{"formula": "Hf₂MnIr", "sg": "Fm-3m", "xc": "WC", "remark": "doubtful", "Fermi velocity averaged over the Fermi surface [10⁵ m/s]": 3.385}
{"formula": "HfCu₂Zn", "sg": "P4/mmm", "case": "on the lattice of HfIr2Zn", "xc": "OFR2", "remark": "doubtful", "Fermi velocity averaged over the Fermi surface [10⁵ m/s]": 3.793}
{"formula": "TiMg", "sg": "P4/nmm", "xc": "DFT (PBEsol)", "remark": "doubtful", "Fermi velocity averaged over the Fermi surface [10⁵ m/s]": 3.045}
{"formula": "InBi", "sg": "P4/nmm", "case": "+2.25% shear strain between [100] and [001]", "xc": "HSEsol", "Fermi velocity averaged over the Fermi surface [10⁵ m/s]": 7.405, "ΔE vs. the undeformed cell [meV atom⁻¹]": 1.550, "shearing stress (τ) [GPa]": 0.743}